Computed values

HSE06 run on Mg2GeO4 (space group Pnma, orthorhombic), substitutional N impurity at the O site (N_O), 4c position, (x, y, z) = (0.41, 0.25, 0.29) finished: (0/+1) defect level above the top of the valence band = 0.88 eV, (0/+1) defect level below the bottom of the conduction band = 4.59 eV, (-1/0) defect level above the top of the valence band = 2.64 eV, (-1/0) defect level below the bottom of the conduction band = 2.83 eV
r2SCAN+rVV10 with HSE06 band edges run on LaMg3Bi3 (space group R-3, rhombohedral), La interstitial (La_i) finished: (+2/+3) defect level above the top of the valence band = 0.68 eV, (+2/+3) defect level below the bottom of the conduction band = 0.36 eV, (+1/+2) defect level above the top of the valence band = 0.81 eV, (+1/+2) defect level below the bottom of the conduction band = 0.24 eV, (0/+1) defect level above the top of the valence band = 0.94 eV, (0/+1) defect level below the bottom of the conduction band = 0.11 eV
r2SCAN+rVV10 run on SiPF (space group R3m) finished: E_exf per unit area = 12.3 meV Å⁻², exfoliation energy E_exf = 44 meV per atom, vacuum level difference between the two sides of the monolayer = 1.02 eV, geometric thickness of one layer (without vdW radii) = 2.54 angstrom
r2SCAN+rVV10 with HSE06 band edges run on AgAlSiSe4 (space group I-4, tetragonal), H interstitial (H_i), in the growth regime where the defect forms most readily finished: formation energy (E_F = E_g/2) = 1.94 eV
r2SCAN run on LaScF6 (space group Fm-3m), (100) surface, ending in F over LaScF4, from the bulk band edges finished: ionization energy = 11.0 eV
HSE06 run on β-Ga2O3 (space group C2/m), F on O's site next to Zn on Ga's site finished: (0/+1) defect level above the top of the valence band = 0.54 eV, (0/+1) defect level below the bottom of the conduction band = 3.64 eV
r2SCAN+rVV10 with HSE06 band edges run on K3AlP2 (space group P-1), Ni on Al's site, site 2i at 0.35 0.22 0.57 (remark: further charges may be stable) finished: (-1/0) defect level above the top of the valence band = 0.50 eV, (-1/0) defect level below the bottom of the conduction band = 0.91 eV
r2SCAN run on PbSb2O6-type CaSb2O6 (space group P-31m), (0001) surface, ending in half a plane of Ca over 3 O, from the bulk band edges finished: conduction band minimum below the vacuum level = 2.2 eV
r2SCAN run on B1 YN(110) surface, YN termination above YN finished: γ_surf = 2.4 J/m2
r2SCAN+rVV10 run on RbMgAsO4·6H2O (space group Pmn21, orthorhombic) finished: exfoliation energy without layer relaxation = 212.8 meV Å⁻², layer-to-layer distance in the crystal = 6.16 angstrom, shortest distance between atoms in adjacent layers = 1.60 angstrom
HSE06 run on Cs3La(N3)6 (space group P-1), (001) surface, ending in N over N and CsN, from the bulk band edges finished: conduction band minimum below the vacuum level = 0.7 eV
HSE06 run on ordered In0.75Al0.25P (space group P-43m, cubic), substitutional Mn impurity at the In site (Mn_In) finished: (-1/0) defect level above the top of the valence band = 0.33 eV, (-1/0) defect level below the bottom of the conduction band = 1.68 eV